DFT results

Calculations on La3ScAl2O9 in Cmmm with GGA-PBEsol yield an electron effective mass of 0.55 m_e.
Calculations on SrAg4PbO4 in C2 with r²SCAN yield an electron effective mass of 0.76 m_e.
With GGA-PBEsol, we obtain for Mg3Hf2O7 in Cmc21 an electron effective mass of 0.41 m_e.
Calculations on demicheleite-(Cl) (BiSCl) (under an applied pressure of 3 GPa) with r2SCAN+D3(BJ) yield an electron effective mass of 0.82 m_e.